cubic lead fluoride (111)/rhombohedral MgB$_{9}$N(10-11); r²SCAN+rVV10; work of separation: 1.50 J/m²; shortest distance across: 1.43 Å; interface dipole: -0.697 eV
tetragonal lanthanum oxychloride (001)/orthorhombic LaOS(111), coincidence cell 2; r²SCAN+rVV10; work of separation: 0.339 J/m²; shortest distance across: 3.02 Å; interface dipole: 0.269 eV
hexagonal samarium(0001)/4H silicon carbide (0001)A Schottky contact; r²SCAN+rVV10 with HSE06 band edges (remark: this method failed a lab check: a barrier's change between two metals on one substrate; 4f levels left out); electron barrier: 1.70 eV; hole barrier: 1.45 eV
cubic potassium chloride (110)/orthorhombic BaSiN$_{2}$(010); r²SCAN+rVV10; work of separation: 0.410 J/m²; shortest distance across: 2.85 Å; interface dipole: 0.741 eV
rhenium on an AlGaAs$_{2}$(110) substrate; DFT-r2SCAN; interface energy: 1.78 J/m²
cubic SrHg(110)/α-CaF$_{2}$(110) Schottky contact; r²SCAN+rVV10 with HSE06 band edges (remark: this method failed a lab check: a barrier's change between two metals on one substrate); electron barrier: 1.93 eV; hole barrier: 7.56 eV
fcc copper(110)/L12 trinickel silicide (110), coincidence cell 3; r²SCAN+rVV10; work of separation: 4.96 J/m²; shortest distance across: 2.48 Å; contact potential: 0.0606 eV
Ni$_{2}$CoY$_{4}$KC$_{9}$ (Pmn2$_{1}$), partner: Mg(0001); r²SCAN+rVV10; work of adhesion to Mg(0001) by r2SCAN+rVV10: 0.41 J/m²; wetting ratio with Mg(0001) by r2SCAN+rVV10: 0.29; energy of the interface with Mg(0001) by r2SCAN+rVV10: 0.66 J/m²